DFT results

At the PBE0-D3(BJ)//ωB97X-D3(BJ) level, the gas-phase dissociative electron attachment e⁻ + SnH2(NMe2)2 → SnH(NMe2)2 + H⁻ (remark: not checked against measurements) shows a thermochemical threshold energy at 0 K of 2.21 eV.

According to r2SCAN-D4//ωB97X-D3(BJ), the gas-phase dissociative electron attachment e⁻ + Sb(OH) → Sb⁻ + OH (remark: not checked against measurements) has a thermochemical threshold energy at 0 K of 1.96 eV.

According to B2GP-PLYP-D3(BJ)//ωB97X-D3(BJ), the gas-phase dissociative electron attachment e⁻ + VMe3 → VMe2 + CH3⁻ (remark: not checked against measurements) has a thermochemical threshold energy at 0 K of 2.27 eV.

According to r2SCAN-D4//ωB97X-D3(BJ), the gas-phase dissociative electron attachment e⁻ + Zr(allyl)Cl3 → ZrCl3⁻ + allyl (remark: not checked against measurements; a ground state's spin is unsure) has a thermochemical threshold energy at 0 K of 1.29 eV.

At the B2GP-PLYP-D3(BJ)//ωB97X-D3(BJ) level, the gas-phase dissociative ionization e⁻ + ZrCl2(NMe2)2 → ZrCl2(NMe2) + NMe2⁺ + 2 e⁻ (remark: not checked against measurements; a ground state's spin is unsure; the ion is taken intact, though it has a lower isomer) shows a thermochemical threshold energy at 0 K of 12.73 eV.

At the ωB97M-V//ωB97X-D3(BJ) level, the gas-phase dissociative electron attachment e⁻ + GeEt3Cl → GeEt3 + Cl⁻ (remark: not checked against measurements) shows a thermochemical threshold energy at 0 K of 0.96 eV.

At the ωB97M-V//ωB97X-D3(BJ) level, the gas-phase dissociative ionization e⁻ + Pt(MeCp)Me → PtMe + MeCp⁺ + 2 e⁻ (remark: not checked against measurements; a ground state's spin is unsure) shows a thermochemical threshold energy at 0 K of 10.30 eV.

According to ωB97M-V//ωB97X-D3(BJ), the gas-phase dissociative ionization e⁻ + Ru(Me-amd)2(CO) → Ru(Me-amd)2 + CO⁺ + 2 e⁻ (Me-amd: N,N'-dimethylacetamidinato) (remark: not checked against measurements) has a thermochemical threshold energy at 0 K of 15.67 eV.

According to CCSD(T)//ωB97X-D3(BJ), ion-pair production in the gas phase (e + SiHFBrI → SiHBrI⁺ + F⁻ + e) (remark: not checked against measurements) has a thermochemical threshold energy at 0 K of 10.56 eV.

At the ωB97M-V//ωB97X-D3(BJ) level, the gas-phase ion-pair formation e⁻ + MoO2Et → MoO2⁻ + C2H5⁺ + e⁻ (remark: not checked against measurements) shows a thermochemical threshold energy at 0 K of 9.00 eV.

At the ωB97M-V//ωB97X-D3(BJ) level, ion-pair production in the gas phase (e + SbCl2I → SbCl2⁺ + I⁻ + e) (remark: not checked against measurements) shows a thermochemical threshold energy at 0 K of 7.43 eV.

At the CCSD(T)//ωB97X-D3(BJ) level, the HfF3 + F⁻ channel of DEA to gaseous HfF4 (remark: not checked against measurements) shows a thermochemical threshold energy at 0 K of 3.61 eV.

At the r2SCAN-D4//ωB97X-D3(BJ) level, the polar dissociation of gaseous ZrCl3(OSiH3) under electron impact (negative ion: ZrCl3⁻, positive ion: rearranged SiH3O⁺) (remark: not checked against measurements; a ground state's spin is unsure) shows a thermochemical threshold energy at 0 K of 10.65 eV.

At the B2GP-PLYP-D3(BJ)//ωB97X-D3(BJ) level, the gas-phase dissociative ionization e⁻ + WCl5(NEtMe) → WCl5 + NEtMe⁺ (rearranged) + 2 e⁻ (remark: not checked against measurements) shows a thermochemical threshold energy at 0 K of 7.74 eV.

According to B2GP-PLYP-D3(BJ)//ωB97X-D3(BJ), the appearance of Br⁺ from gaseous CFBrI2 under electron impact (co-products: CFI2 + 2 e⁻) (remark: this method's mean absolute error is over its lab check's limit) has a thermochemical threshold energy at 0 K of 14.10 eV.

At the B2GP-PLYP-D3(BJ)//ωB97X-D3(BJ) level, dissociative electron attachment to gas-phase RuCl3(NH2) forming NH2⁻ and RuCl3 (remark: not checked against measurements) shows a thermochemical threshold energy at 0 K of 2.04 eV.

At the r2SCAN-D4//ωB97X-D3(BJ) level, the gas-phase dissociative ionization e⁻ + SiMe(NH2) → Si(NH2) + CH3⁺ + 2 e⁻ (remark: not checked against measurements) shows a thermochemical threshold energy at 0 K of 13.01 eV.

According to PBE0-D3(BJ)//ωB97X-D3(BJ), the gas-phase dissociative ionization e⁻ + Zn(nBu) → Zn + nBu⁺ (rearranged) + 2 e⁻ (remark: not checked against measurements) has a thermochemical threshold energy at 0 K of 7.53 eV.

According to CCSD(T)//ωB97X-D3(BJ), the reaction MgF(OH)(g) + e⁻ → MgF⁻(g) + OH(g) (remark: not checked against measurements) has a thermochemical threshold energy at 0 K of 3.33 eV.

According to CCSD(T)//ωB97X-D3(BJ), the gas-phase dissociative ionization e⁻ + BMeBr2 → BBr2⁺ + CH3 + 2 e⁻ (remark: not checked against measurements) has a thermochemical threshold energy at 0 K of 11.56 eV.

At the r2SCAN-D4//ωB97X-D3(BJ) level, the gas-phase dissociative electron attachment e⁻ + SnMe(NMe2) → SnMe + NMe2⁻ (remark: not checked against measurements) shows a thermochemical threshold energy at 0 K of 2.17 eV.

At the ωB97M-V//ωB97X-D3(BJ) level, the reaction Sn(SiH3)3(g) + e⁻ → Sn(SiH3)2⁻(g) + SiH3(g) (remark: not checked against measurements) shows a thermochemical threshold energy at 0 K of 0.09 eV.

At the PBE0-D3(BJ)//ωB97X-D3(BJ) level, the InO + Br⁻ channel of DEA to gaseous InOBr (remark: not checked against measurements) shows a thermochemical threshold energy at 0 K of -0.58 eV.

According to CCSD(T)//ωB97X-D3(BJ), the BO + I⁻ channel of DEA to gaseous BOI (remark: not checked against measurements) has a thermochemical threshold energy at 0 K of 0.58 eV.